DFT results

crystal  functional  remark  decadic logarithm of the forward rate coefficient in s⁻¹ at 200 °C  decadic logarithm of the forward rate coefficient in s⁻¹ at 300 °C  decadic logarithm of the forward rate coefficient in s⁻¹ at 400 °C  log₁₀(k_−1/s⁻¹), reverse step, per site with θ = 1 for each reacting adsorbate, T = 300 °C  log10 of the reaction probability per gas-surface collision at 300 °C
C2H2* dissociation to 2 CH* on Rh(100)  harmonic transition-state theory on r2SCAN+rVV10//rev-vdW-DF2  the same calculation in rev-vdW-DF2 missed its lab check on barriers  1.0  3.1  4.6  -3.6  0.0